Simulation summary

With MACE-MPA-0 (machine-learned potential), we obtain for monoclinic SnTa₂O₆ [C2/m, no. 12] (under biaxial strain of -1.6% in the (001) plane) an energy difference ΔE with respect to the unstrained lattice of 5.009 meV/atom and a half-trace of the in-plane stress tensor (compression negative) of -3.378 GPa.